[rev-vdW-DF2] Hf in place of one Al atom 4.2 Å below the Al/Ni-terminated NiAl(110) surface: Δz of Hf from the topmost clean-surface atoms (positive outward) = -4.10 Å, deviation of the hafnium atom from the regular lattice position = 0.07 Å, closest hafnium–nickel contact distance = 2.55 Å, closest hafnium–aluminum contact distance = 2.92 Å, q_Bader(Hf) = 1.30 e, maximum host-atom displacement = 0.14 Å